Q: What does DFT-PBEsol give for Cd2Mn3Ti6Tl (Cmmm, orthorhombic)?
A: The mean density of states in a window of roughly ±0.4 eV centred on E_F is 0.732 states/eV per atom, the Voigt–Reuss–Hill shear modulus is 54.63 GPa, the E_Hill is 144.6 GPa, the VRH Poisson's ratio is 0.323, the longitudinal wave speed c_L in a polycrystal is 5.163 km/s and the polycrystalline transverse sound velocity is 2.640 km/s.

Q: What does WC give for Ag6BiSb (Pmm2, orthorhombic)?
A: The mean density of states in a window of roughly ±0.4 eV centred on E_F is 0.296 states/eV per atom.